Simulation summary

Formula	Space group	Case	Functional	Remark	Result
ordered Ba0.5Sr1.5Si	Pmc2_1	n-type conduction	HSE06 + spin-orbit coupling	-	(PF/τ)_max (300 K) 4.4 ×10¹⁰ W/(m K² s)
RhNiCo6	P-6m2	-	r2SCAN + spin-orbit coupling	-	Rh orbital moment for magnetization along the c axis 0.050 μB; orbital contribution to the Rh magnetic moment with spins oriented along the a axis 0.045 μB
CaAgAu	Imm2	197Au Mössbauer spectrum	r²SCAN	-	quadrupole splitting ΔEQ of Au 1.68 mm/s; principal EFG component Vzz at the Au site 15.7 ×10²¹ V/m²; asymmetry parameter of the electric field gradient at Au 0.25
InHgF	P4/nmm	-	r²SCAN	-	principal EFG component Vzz at the Hg site 4.47 ×10²¹ V/m²; asymmetry parameter of the electric field gradient at Hg 0.00; magnitude of CQ(Hg) 41.8 MHz; Hg NQR frequency ν_NQR (highest line) 20.9 MHz
Hf2N2Se	P6_3/mmc	O_N, in the growth that favours it most	r2SCAN with HSE06 band edges	further charges may be stable	defect formation energy at the valence band maximum (q = +1) -1.25 eV; defect formation energy at the valence band maximum (q = 0) 0.21 eV
CaPtZn	P63/mmc	-	r²SCAN	-	principal EFG component Vzz at the Pt site 17.4 ×10²¹ V/m²; asymmetry parameter of the electric field gradient at Pt 0.00
MoBaSbO6	P312	-	r2SCAN+U	-	u_rms of Ba along c at 298 K 0.085 Å; rms displacement of Ba perpendicular to c at 298 K 0.114 Å; u_rms of Mo along c at 298 K 0.091 Å; rms displacement of Mo perpendicular to c at 298 K 0.068 Å; u_rms of Sb along c at 298 K 0.090 Å; rms displacement of Sb perpendicular to c at 298 K 0.068 Å
BaCa2(CO3)2F2	Cmcm	S on F's site, in the growth that favours it most	r2SCAN with HSE06 band edges	-	E_form (EF at midgap) 2.14 eV
YLaCa	P4/nmm	-	r²SCAN	-	magnitude of CQ(La) 19.9 MHz; La NQR frequency ν_NQR (highest line) 4.20 MHz; principal EFG component Vzz at the Y site 1.13 ×10²¹ V/m²; asymmetry parameter of the electric field gradient at Y 0.12
La6RhIr	P-31c	193Ir Mössbauer spectrum	r²SCAN	-	quadrupole splitting ΔEQ of Ir 0.08 mm/s; principal EFG component Vzz at the Ir site 0.54 ×10²¹ V/m²; asymmetry parameter of the electric field gradient at Ir 0.00
Mn2PtSe6	C2/m	-	r2SCAN + spin-orbit coupling	-	m_orb(Mn) for M ∥ [302] 0.031 μB
ULaRb2Se4	P2/m	-	r2SCAN+rVV10 shifted to the HSE06 gap	-	refractive index n along [010] at λ = 589 nm 1.95; a-axis refractive index at 589 nm 2.06; n(589 nm, E ⊥ ab) 2.21
Al3O3N	Pnma	-	r²SCAN	-	hole effective mass including the polaron correction 5.0 m₀
C32H28F6N8O4Zn	P-1	S on F's site, site 2i at 0.5 1.0 0.66, in equilibrium with the phases into which the crystal would decompose	r2SCAN+rVV10 with HSE06 band edges	-	defect formation energy at the valence band maximum (q = +1) -0.46 eV
Al2Ca3Si3O12	Ia-3d	at 600 K	r²SCAN	-	force from third-order IFCs as % of that from second-order IFCs at classical thermal displacements 18; 100 × τ_4ph⁻¹/τ_total⁻¹ for heat-carrying modes 5; coherence contribution to lattice thermal conductivity in percent 29
rhombohedral Bi2Te3(0001)/trigonal Si3N4(10-10) heterointerface	-	-	r2SCAN+rVV10 with HSE06 band edges	-	valence band offset ΔEv (positive if lower in the substrate) 1.26 eV; conduction band offset ΔEc (positive if lower in the substrate) -4.80 eV